Calculated properties

formula	space group	case	method	N(E) within ~0.2 eV of E_F [states/eV per atom]
Sc4CoPd2Zn	R-3m	(10-10) surface, 4.0 Å film	DFT (r2SCAN)	0.846